{"compound": "Ca2LaRuO6", "space_group": "R-3", "method": "DFT-LDA", "largest atomic spin magnetic moment [Bohr magnetons]": 1.917}
{"compound": "NbMoSn₂S₈", "space_group": "Pmm2", "method": "optB88-vdW", "density of states within about 0.4 eV of the Fermi energy [states/eV per atom]": 0.475}
{"compound": "Zr₄InN₃", "space_group": "P6₃/mmc", "method": "r²SCAN", "a-axis lattice constant [Å]": 3.261, "c [Å]": 25.57}
{"compound": "RuNi₂Cu₂Al₅", "system": "(110) surface slab, about 8 Å thick, orientation given in the ordered crystal's axes, with titanium in place of the outermost aluminum", "method": "HSE", "calculated band-gap energy [eV]": 0.00}
{"compound": "Hf₂CS", "space_group": "R3m", "method": "r2SCAN+D3(BJ)-ATM", "density of states within about 0.4 eV of the Fermi energy [states/eV per atom]": 0.139}
{"compound": "Hf₂SnSe₆", "space_group": "C2/m", "system": "neutral Se vacancy (VSe) (next to 3 Hf), 27 atoms per supercell, pure elements as reference", "method": "PET-OMat-S+D3(BJ) (machine-learned potential)", "defect formation enthalpy ΔH_f [eV]": 2.41}
{"compound": "CaMg₄Sn₃", "space_group": "P4/mmm", "system": "neutral Mg vacancy (VMg), 32 atoms per supercell, pure elements as reference", "method": "rev-vdW-DF2", "remark": "doubtful: it includes the strain energy of another functional's geometry", "defect formation enthalpy ΔH_f [eV]": 0.47}
{"compound": "Zr2Ti3RuN6", "space_group": "C2/m", "method": "r²SCAN", "a-axis lattice constant [Å]": 5.346, "length of lattice vector b [Å]": 9.243, "c [Å]": 5.382, "ρ [g/cc]": 6.756, "average nearest-neighbor distance [Å]": 2.127, "lattice angle β of the conventional cell [degrees]": 109.1}
{"compound": "NbVGe2Sb2", "space_group": "P4mm", "method": "r²SCAN", "a-axis lattice constant [Å]": 3.683, "c [Å]": 8.059}
{"compound": "AlB2P2As", "space_group": "I-4m2", "system": "(100) surface, 6.9 Å film", "method": "PBEsol+D3(BJ)", "remark": "doubtful: it includes the strain energy of another functional's geometry", "surface energy per unit area [J/m²]": 1.57}
{"compound": "CaLaNiCu", "space_group": "Amm2", "system": "(110) surface, 8.5 Å film", "method": "DFT-LDA", "work function φ [eV]": 3.15}
{"compound": "Heusler YPd₂Sn (110) surface", "system": "9.5 Å slab", "lab value": "bulk YPd2Sn (D0_3 (BiF3 type), Fm-3m): band gap = 0 eV (a metal, no gap)", "method": "HISS", "calculated band-gap energy [eV]": 0.00}
{"compound": "TaNbV2O10", "space_group": "P1", "system": "neutral O vacancy (site 1 of 10), 28-atom cell", "method": "r²SCAN", "remark": "doubtful", "calculated largest gap near E_F [eV]": 1.255}
{"compound": "YPd₃Al₂", "space_group": "P6₃/mmc", "system": "neutral Pd vacancy (VPd) (4-fold site), 36 atoms per supercell, pure elements as reference", "method": "optPBE-vdW", "remark": "doubtful: it includes the strain energy of another functional's geometry", "defect formation enthalpy ΔH_f [eV]": 2.05}
{"compound": "La₂Pd₃AgP₄", "space_group": "C222", "method": "r2SCAN+SOC", "density of states within about 0.4 eV of the Fermi energy [states/eV per atom]": 0.323}
{"compound": "ZrNi₄Ga", "space_group": "F4̄3m", "system": "neutral Zr vacancy (VZr), 24-site supercell", "method": "OFR2", "density of states within about 0.4 eV of the Fermi energy [states/eV per atom]": 0.798}